Crystal, Symmetry, Functional, E_g(ZrBeSi-type) − E_g(original phase) at the DFT level [eV], ΔV/V for the transformation to the ZrBeSi structure type [%]
BiPtSc, F-43m, the relaxation of a second structure type (r²SCAN), 0.00, -6.3
ZrRhAs, F-43m, the relaxation of a second structure type (r²SCAN), -1.48, -5.9
Nowotny–Juza ZnLiAs, -, the relaxation of a second structure type (r²SCAN), 0.01, 6.6
InCuZr, F-43m, the relaxation of a second structure type (r²SCAN), 0.00, -7.9
ZrRhBi, F-43m, the relaxation of a second structure type (r²SCAN), -1.14, -10.0